{"formula": "O4 Pd1 Pt1 Rb2", "sg": "Pm", "case": "neutral vacancy on the Pt sublattice, 32-site supercell, all Δμ = 0 relative to the elemental phases", "xc": "AM05", "remark": "doubtful: it includes the strain energy of another functional's geometry", "formation enthalpy [eV]": 3.12}
{"formula": "S2 Se2 Ta1 W1", "case": "neutral vacancy on the S sublattice (next to 2 Ta and 1 W) in a sheet, 36-site supercell, all Δμ = 0 relative to the elemental phases", "xc": "SevenNet-l3i5 (machine-learned potential)", "formation enthalpy [eV]": 2.55}
{"formula": "In1 S4 Sc8", "sg": "I4/m", "case": "neutral Sc interstitial, 26-site supercell, all Δμ = 0 relative to the elemental phases", "xc": "r²SCAN+rVV10", "remark": "doubtful: it includes the strain energy of another functional's geometry", "formation enthalpy [eV]": 2.89}
{"formula": "LuGe2TaO8", "sg": "I-4", "case": "neutral Ge vacancy (site 2 of 2), 24-atom cell, from the pure elements", "xc": "LDA", "remark": "doubtful: it includes the strain energy of another functional's geometry", "formation enthalpy [eV]": 11.64}